{"formula": "a-InGaZnO4 (low density, 5.53 g/cc)", "case": "O atom (bonded to 2 In and 1 Ga; 2.72 Å from the defect) at an O vacancy holding two H (charge +2; as one H on metal and a hydroxyl; the missing O was bonded to 4 In; nearest metals In at 2.3 Å, In at 2.3 Å, In at 2.3 Å, In at 2.6 Å and Ga at 3.6 Å)", "xc": "r2SCAN", "remark": "such values missed their lab check; a learned potential made the glass", "¹⁷O QCC (C_Q) [MHz]": 5.15, "electric-field-gradient (EFG) asymmetry η": 0.18}